DFT results

[rSCAN] trigonal W₂Mo₂S₃Se₅ (P3m1, #156): hole effective mass (harmonic mean over directions) = 0.969 m_0
[PBE] orthorhombic PbZrO₃ (Pnma, #62), ε_[010] = +1%, uniaxial (remark: doubtful): hole effective mass (harmonic mean over directions) = 0.836 m_0